DFT results

Crystal, Symmetry, Theory, Remark, Result
Sr3Zn2P4, C2/m, r2SCAN+SOC, "The undoped crystal's own electrons and holes change the coefficient by 10 μV/K or more up to 10²⁰ per cm³ at 300 K, up to 10²⁰ at 600 K and up to 10²⁰ at 900 K, and the second set's often at heavier doping and lower temperature too. Those values, of which some even have their sign reversed, hang on the overlap, and on giving electrons and holes the same relaxation time. r2SCAN can close a real gap. HSE06 gives these bands a gap of 0.26 eV", ratio of electrical conductivity to relaxation time along the highest-conductivity axis at 300 K without doping 9.8 ×10¹⁸ per Ω m s; ratio of electrical conductivity to relaxation time along the highest-conductivity axis at 600 K without doping 15 ×10¹⁸ per Ω m s; ratio of electrical conductivity to relaxation time along the highest-conductivity axis at 900 K without doping 20 ×10¹⁸ per Ω m s; second-largest eigenvalue of the σ/τ tensor at zero doping and 300 K 9.3 ×10¹⁸ per Ω m s; second-largest eigenvalue of the σ/τ tensor at zero doping and 600 K 14 ×10¹⁸ per Ω m s; second-largest eigenvalue of the σ/τ tensor at zero doping and 900 K 19 ×10¹⁸ per Ω m s
ZrSn2Se4, Pbam, HSE06+SOC, -, undoped electrical conductivity over relaxation time at 600 K 0.00074 ×10¹⁸ per Ω m s; undoped electrical conductivity over relaxation time at 900 K 0.030 ×10¹⁸ per Ω m s
BaCaGe (barium calcium germanide), Pnma, r2SCAN+SOC, "The undoped crystal's own electrons and holes change the coefficient by 10 μV/K or more up to 10¹⁹ per cm³ at 600 K and up to 10²⁰ at 900 K, and the second set's often at heavier doping and lower temperature too. Those values, of which some even have their sign reversed, hang on the gap, and on giving electrons and holes the same relaxation time. r2SCAN usually makes a gap too narrow. HSE06 gives these bands a gap of 0.68 eV", "σ_a/τ (undoped, 300 K) 0.00013 ×10¹⁸ per Ω m s; σ_a/τ (undoped, 600 K) 0.035 ×10¹⁸ per Ω m s; σ_a/τ (undoped, 900 K) 0.28 ×10¹⁸ per Ω m s; σ_b/τ (undoped, 300 K) 0.00033 ×10¹⁸ per Ω m s; σ_b/τ (undoped, 600 K) 0.087 ×10¹⁸ per Ω m s; σ_b/τ (undoped, 900 K) 0.70 ×10¹⁸ per Ω m s"
ZrSeS, P3m1, r2SCAN+SOC, "The undoped crystal's own electrons and holes change the coefficient by 10 μV/K or more up to 10¹⁹ per cm³ at 900 K, and the second set's often at heavier doping and lower temperature too. Those values hang on the gap, and on giving electrons and holes the same relaxation time. r2SCAN usually makes a gap too narrow. HSE06 gives these bands a gap of 1.19 eV", undoped electrical conductivity over relaxation time at 600 K 0.0040 ×10¹⁸ per Ω m s; undoped electrical conductivity over relaxation time at 900 K 0.11 ×10¹⁸ per Ω m s
intermetallic Sr2Bi, I4/mmm, r2SCAN+SOC, "The undoped crystal's own electrons and holes change the coefficient by 10 μV/K or more up to 10²⁰ per cm³ at 300 K, up to 10²¹ at 600 K and up to 10²¹ at 900 K, and the second set's often at heavier doping and lower temperature too. Those values, of which some even have their sign reversed, hang on the overlap, and on giving electrons and holes the same relaxation time. r2SCAN can close a real gap. HSE06 gives these bands no gap", "σ_a/τ (undoped, 300 K) 23 ×10¹⁸ per Ω m s; σ_a/τ (undoped, 600 K) 30 ×10¹⁸ per Ω m s; σ_a/τ (undoped, 900 K) 35 ×10¹⁸ per Ω m s; relaxation-time-normalized electrical conductivity of the undoped crystal parallel to the c axis at 300 K 3.2 ×10¹⁸ per Ω m s; relaxation-time-normalized electrical conductivity of the undoped crystal parallel to the c axis at 600 K 3.2 ×10¹⁸ per Ω m s; relaxation-time-normalized electrical conductivity of the undoped crystal parallel to the c axis at 900 K 3.4 ×10¹⁸ per Ω m s"
CoSbS, Pbca, r2SCAN+SOC, "The undoped crystal's own electrons and holes change the coefficient by 10 μV/K or more up to 10¹⁹ per cm³ at 600 K and up to 10²⁰ at 900 K, and the second set's often at heavier doping and lower temperature too. Those values, of which some even have their sign reversed, hang on the gap, and on giving electrons and holes the same relaxation time. r2SCAN usually makes a gap too narrow. HSE06 gives these bands a gap of 1.32 eV", relaxation-time-normalized electrical conductivity of the undoped crystal parallel to the c axis at 300 K 2.3e-05 ×10¹⁸ per Ω m s; relaxation-time-normalized electrical conductivity of the undoped crystal parallel to the c axis at 600 K 0.026 ×10¹⁸ per Ω m s; relaxation-time-normalized electrical conductivity of the undoped crystal parallel to the c axis at 900 K 0.33 ×10¹⁸ per Ω m s
Ca5Mo2N7 (calcium molybdenum nitride), P-1, r2SCAN+SOC, "The undoped crystal's own electrons and holes change the coefficient by 10 μV/K or more up to 10¹⁸ per cm³ at 900 K, and the second set's often at heavier doping and lower temperature too. Those values hang on the gap, and on giving electrons and holes the same relaxation time. r2SCAN usually makes a gap too narrow. HSE06 gives these bands a gap of 2.20 eV; The holes are so heavy that they may hop rather than move in bands, which the calculation assumes", undoped electrical conductivity over relaxation time at 900 K 0.00068 ×10¹⁸ per Ω m s
Cd4TeSe3, R3m, HSE06+SOC, -, "σ_a/τ (undoped, 600 K) 0.0068 ×10¹⁸ per Ω m s; σ_a/τ (undoped, 900 K) 0.085 ×10¹⁸ per Ω m s; relaxation-time-normalized electrical conductivity of the undoped crystal parallel to the c axis at 600 K 0.0047 ×10¹⁸ per Ω m s; relaxation-time-normalized electrical conductivity of the undoped crystal parallel to the c axis at 900 K 0.061 ×10¹⁸ per Ω m s"